Formula  System  Functional  Remark  Result
an isolated pair of neutral Ge and La atoms  lowest electronic state found, classical scattering by the repulsive part of the potential, by centre-of-mass energy  scalar-relativistic MP2  not checked against measurements; less sure, as one determinant describes the pair poorly  momentum transfer cross-section σmt at a collision energy of 100 eV 5.08 Å²; momentum transfer cross-section σmt at a collision energy of 300 eV 3.12 Å²; momentum transfer cross-section σmt at a collision energy of 1000 eV 1.72 Å²; momentum transfer cross-section σmt at a collision energy of 3000 eV 0.903 Å²
isolated neutral Kr–Lu diatomic system  lowest-energy electronic solution found, classical scattering integral over the repulsive part of the pair potential, energy as ECM  scalar-relativistic ωB97M-V  not checked against measurements  momentum transfer cross-section σmt at a collision energy of 100 eV 5.15 Å²; momentum transfer cross-section σmt at a collision energy of 300 eV 3.18 Å²; momentum transfer cross-section σmt at a collision energy of 1000 eV 1.76 Å²; momentum transfer cross-section σmt at a collision energy of 3000 eV 0.977 Å²
isolated neutral Mg–Cs diatomic system  lowest-energy electronic solution found, classical scattering integral over the repulsive part of the pair potential, energy as ECM  scalar-relativistic PBE0  not checked against measurements  momentum transfer cross-section σmt at a collision energy of 100 eV 4.35 Å²; momentum transfer cross-section σmt at a collision energy of 300 eV 2.40 Å²; momentum transfer cross-section σmt at a collision energy of 1000 eV 1.19 Å²; momentum transfer cross-section σmt at a collision energy of 3000 eV 0.556 Å²
an isolated pair of neutral Y and Mo atoms  lowest electronic state found, classical scattering by the repulsive part of the potential, by centre-of-mass energy  scalar-relativistic LDA  not checked against measurements  momentum transfer cross-section σmt at a collision energy of 100 eV 4.58 Å²; momentum transfer cross-section σmt at a collision energy of 300 eV 3.02 Å²; momentum transfer cross-section σmt at a collision energy of 1000 eV 1.68 Å²; momentum transfer cross-section σmt at a collision energy of 3000 eV 0.876 Å²
isolated neutral C–Zn diatomic system  lowest-energy electronic solution found, classical scattering integral over the repulsive part of the pair potential, energy as ECM  scalar-relativistic LDA  not checked against measurements  momentum transfer cross-section σmt at a collision energy of 100 eV 2.01 Å²; momentum transfer cross-section σmt at a collision energy of 300 eV 1.11 Å²; momentum transfer cross-section σmt at a collision energy of 1000 eV 0.531 Å²; momentum transfer cross-section σmt at a collision energy of 3000 eV 0.219 Å²
isolated neutral Na–Ir diatomic system  lowest-energy electronic solution found, classical scattering integral over the repulsive part of the pair potential, energy as ECM  scalar-relativistic CCSD(T)  not checked against measurements  momentum transfer cross-section σmt at a collision energy of 100 eV 3.62 Å²; momentum transfer cross-section σmt at a collision energy of 300 eV 2.21 Å²; momentum transfer cross-section σmt at a collision energy of 1000 eV 1.13 Å²
isolated neutral O–Bi diatomic system  lowest-energy electronic solution found, classical scattering integral over the repulsive part of the pair potential, energy as ECM  scalar-relativistic r²SCAN  not checked against measurements  momentum transfer cross-section σmt at a collision energy of 100 eV 3.42 Å²; momentum transfer cross-section σmt at a collision energy of 300 eV 2.06 Å²; momentum transfer cross-section σmt at a collision energy of 1000 eV 1.05 Å²; momentum transfer cross-section σmt at a collision energy of 3000 eV 0.503 Å²
isolated neutral Cl–La diatomic system  lowest-energy electronic solution found, classical scattering integral over the repulsive part of the pair potential, energy as ECM  scalar-relativistic Hartree-Fock  not checked against measurements  momentum transfer cross-section σmt at a collision energy of 100 eV 4.92 Å²; momentum transfer cross-section σmt at a collision energy of 300 eV 2.91 Å²; momentum transfer cross-section σmt at a collision energy of 1000 eV 1.41 Å²; momentum transfer cross-section σmt at a collision energy of 3000 eV 0.683 Å²
an isolated pair of neutral O and Cs atoms  lowest electronic state found, classical scattering by the repulsive part of the potential, by centre-of-mass energy  scalar-relativistic MP2  not checked against measurements  momentum transfer cross-section σmt at a collision energy of 100 eV 3.18 Å²; momentum transfer cross-section σmt at a collision energy of 300 eV 1.94 Å²; momentum transfer cross-section σmt at a collision energy of 1000 eV 0.937 Å²; momentum transfer cross-section σmt at a collision energy of 3000 eV 0.429 Å²
isolated neutral Sc–Nb diatomic system  lowest-energy electronic solution found, classical scattering integral over the repulsive part of the pair potential, energy as ECM  scalar-relativistic ωB97M-V  not checked against measurements  momentum transfer cross-section σmt at a collision energy of 100 eV 3.91 Å²; momentum transfer cross-section σmt at a collision energy of 300 eV 2.44 Å²; momentum transfer cross-section σmt at a collision energy of 1000 eV 1.31 Å²; momentum transfer cross-section σmt at a collision energy of 3000 eV 0.643 Å²
isolated neutral Sn–Ir diatomic system  lowest-energy electronic solution found, classical scattering integral over the repulsive part of the pair potential, energy as ECM  scalar-relativistic CCSD(T)  not checked against measurements  momentum transfer cross-section σmt at a collision energy of 100 eV 5.62 Å²; momentum transfer cross-section σmt at a collision energy of 300 eV 3.72 Å²
an isolated pair of neutral Fe and Hf atoms  lowest electronic state found, classical scattering by the repulsive part of the potential, by centre-of-mass energy  scalar-relativistic r²SCAN  not checked against measurements  momentum transfer cross-section σmt at a collision energy of 100 eV 3.77 Å²; momentum transfer cross-section σmt at a collision energy of 300 eV 2.53 Å²; momentum transfer cross-section σmt at a collision energy of 1000 eV 1.50 Å²; momentum transfer cross-section σmt at a collision energy of 3000 eV 0.837 Å²